reaction SiH(SiH₃)₂-SiH₃ + H2O (Si-Si cleavage, aqueous, Si cluster model), 1 additional explicit water molecule(s), neat water, direct mechanism without adduct by ωB97M-V/C-PCM//B3LYP-D4 (remark: this method missed its lab check; a structure keeps a stray imaginary mode) -> ΔGTS (relative to separated reactants, Si-O formation, Si-Si cleavage, H transfer, T = 25 °C) 166.1 kJ/mol
the aqueous oxidation of the Si-H bond of Si(SiH3)3-H (a cluster model of silicon) by HOCl, 3 further explicit waters, etchant at 1 mol/L, one-step oxidation by PBE0-D3(BJ)/SMD//B3LYP-D4 (remark: this method missed its lab check) -> Gibbs energy of the transition state relative to the separated reactants (Si-O forms, H-O forms, Si-H breaks, O-Cl breaks and H transfer, 25 °C) 113.5 kJ/mol
aqueous H₂O₂ oxidation of Si–H in Si(SiH₃)₃-H with HF present, a cluster model of Si, 3 more explicit waters, c(etchant) = 1 mol/L, etchant preassembled, oxidation in one step by r²SCAN-D4/SMD//B3LYP-D4 (remark: this method missed its lab check) -> free energy barrier from the separated reactants at 25 °C for forming Si–O and H–O bonds and breaking Si–H and O–O bonds with transfer of 4 H 103.9 kJ/mol